DFT results

Q: What does PBEsol give for hexagonal ReB2 (+2% strain along [1-100], no Poisson relaxation) (remark: without LO-TO splitting)?
A: The maximum zone-center phonon frequency (no LO-TO splitting) is 785 cm^-1.